Computed values

With r2SCAN, we obtain for the Se_P defect in hexagonal PdWP2 [P63/mmc] (1/16 substitution) a density of states within about 0.4 eV of the Fermi level of 0.274 states/eV per atom.
Calculations on cubic V4AlSe8 [F-43m] with PBEsol yield a density of states within about 0.4 eV of the Fermi level of 0.445 states/eV per atom, a spin polarisation near the Fermi level of -1.75 % and a largest spin moment on one atom of 1.194 μB.